Within r²SCAN + transition-state theory with r²SCAN vibrations, the silicon vacancy defect on the (101) surface (Si termination) of C11b-structured WSi₂ (bulk-terminated, minimum-surface-energy termination) (remark: this method missed its lab check on pure metals' adatoms; this ideal face wouldn't be stable in equilibrium; may not be converged with the cell's size) is found to have a log10 of the surface mass-transport diffusivity δD in cm³/s at 100 °C (across [010], stoichiometric crystal) of -57.4, a log10 of the surface mass-transport diffusivity δD in cm³/s at 300 °C (across [010], stoichiometric crystal) of -40.2 and a log10 of the surface mass-transport diffusivity δD in cm³/s at 400 °C (across [010], stoichiometric crystal) of -35.4.

Within RPBE + transition-state theory with r²SCAN vibrations, the Mo adatom on the Si-terminated (101) surface of C11b MoSi₂ (bulk-terminated, minimum-surface-energy termination) (remark: the same calculation in r2SCAN missed its lab check on pure metals' adatoms; this ideal face wouldn't be stable in equilibrium; may not be converged with the cell's size) is found to have a log10 of the surface mass-transport diffusivity δD in cm³/s at 100 °C (along [010], stoichiometric crystal) of -47.0, a log10 of the surface mass-transport diffusivity δD in cm³/s at 300 °C (along [010], stoichiometric crystal) of -33.7 and a log10 of the surface mass-transport diffusivity δD in cm³/s at 400 °C (along [010], stoichiometric crystal) of -30.0.